DFT results

We ran BLYP on YScZr6Cu4 (I4mm) (remark: doubtful: it includes the strain energy of another functional's geometry) and found that its formation energy per atom is -0.13 eV/atom.